DFT results

amorphous Co-Nb-P-Fe alloy (20 at.% Nb, 17 at.% P and 9 at.% Fe, balance Co); r²SCAN (remark: a learned potential made the glass); mass density (ρ) 8.173 g cm⁻³; mean coordination number ⟨r⟩ 12.1; mean bond distance 2.589 Å; formation energy -0.186 eV/atom
amorphous aluminum magnesium hafnium niobium oxide (Al₀.₅Mg₀.₂₃Hf₀.₂₂Nb₀.₀₅O₁.₅₄₅); r²SCAN+rVV10 (remark: a learned potential made the glass); mass density (ρ) 5.012 g cm⁻³; Young's modulus (Y) 138 GPa; avg. CN of cations 5.15; mean bond distance 1.946 Å; formation energy -3.27 eV/atom
a-Al-Hf-Zr-O (cation ratio Al:Hf:Zr = 89:6:5); r²SCAN with HSE06's shift (remark: a learned potential made the glass); computed Tauc bandgap Eg 5.81 eV; refractive index at 633 nm 1.738
a-La₂₁.₂Al₂₀.₃O₅₀.₉N₇.₆; r²SCAN with HSE06's shift (remark: a learned potential made the glass); computed Tauc bandgap Eg 4.25 eV; refractive index at 633 nm 1.980
amorphous Al51Mg29Y20 oxynitride with 23% N; r²SCAN+rVV10 (remark: a learned potential made the glass); mass density (ρ) 3.521 g cm⁻³; Young's modulus (Y) 134 GPa; avg. CN of cations 4.62; mean bond distance 2.013 Å; formation energy -2.78 eV/atom
a-Hf₂₈.₆Al₁₀.₆O₃₆.₅N₂₄.₃; r²SCAN (remark: a learned potential made the glass); zero-frequency dielectric constant 20.2
a-SiC₀.₂₈₄N₀.₂₀₉ (mass density 2.342 g cm⁻³); r²SCAN+rVV10 (remark: a learned potential made the glass); Young's modulus (Y) 137 GPa; mean bond distance 2.075 Å; formation energy 0.0371 eV/atom; pressure P -5.9 GPa
amorphous Ta53Ti19Ge17Zr11 oxide; r²SCAN+rVV10 (remark: a learned potential made the glass); mass density (ρ) 6.299 g cm⁻³; Young's modulus (Y) 92.2 GPa; avg. CN of cations 5.48; mean bond distance 1.945 Å; formation energy -2.92 eV/atom
amorphous lanthanum strontium oxide (La₀.₅₆Sr₀.₄₄O₁.₂₈); r²SCAN+rVV10 (remark: a learned potential made the glass); mass density (ρ) 5.349 g cm⁻³; Young's modulus (Y) 60.4 GPa; avg. CN of cations 5.58; mean bond distance 2.456 Å; formation energy -3.33 eV/atom
amorphous Sb11Te59Se30; r²SCAN+rVV10 (remark: a learned potential made the glass); mass density (ρ) 5.502 g cm⁻³; Young's modulus (Y) 18.9 GPa; mean coordination number ⟨r⟩ 2.33; mean bond distance 2.733 Å; formation energy 0.0460 eV/atom
amorphous As44Ga20Se36; r²SCAN (remark: a learned potential made the glass); zero-frequency dielectric constant 13.4
a-Hf₃₂.₁Si₃.₂O₅₃.₁N₁₁.₇; r²SCAN+rVV10 (remark: a learned potential made the glass); mass density (ρ) 9.097 g cm⁻³; Young's modulus (Y) 153 GPa; avg. CN of cations 6.00; mean bond distance 2.093 Å; formation energy -3.26 eV/atom
amorphous Al55Hf18La16Ti11 oxide; r²SCAN+rVV10 (remark: a learned potential made the glass); mass density (ρ) 5.228 g cm⁻³; Young's modulus (Y) 134 GPa; avg. CN of cations 5.48; mean bond distance 2.044 Å; formation energy -3.44 eV/atom
amorphous tantalum zirconium silicon oxide (Ta₀.₇₁Zr₀.₂₃Si₀.₀₆O₂.₃₅₅); r²SCAN with HSE06's shift (remark: a learned potential made the glass); computed Tauc bandgap Eg 4.70 eV; refractive index at 633 nm 2.094
a-Si₃₆.₈Ca₅.₅O₁₅N₄₂.₇; r²SCAN+rVV10 (remark: a learned potential made the glass); mass density (ρ) 2.914 g cm⁻³; Young's modulus (Y) 187 GPa; avg. CN of cations 4.27; mean bond distance 1.861 Å; formation energy -1.59 eV/atom
amorphous zinc indium aluminum oxide (Zn₀.₄In₀.₃₉Al₀.₂₁O₁.₃); r²SCAN with HSE06's shift (remark: a learned potential made the glass); refractive index at 633 nm 1.995